Calculations on MgRu2 in Fd-3m, #227 with PBEsol yield a density of states within about 0.2 eV of the Fermi energy of 1.339 states/eV per atom, a spin polarization near the Fermi level of 3.66 %, a G_Hill of 32.94 GPa, a Hill-averaged Young's modulus of 93.19 GPa, a C11 of 196.5 GPa and a C12 of 173.8 GPa.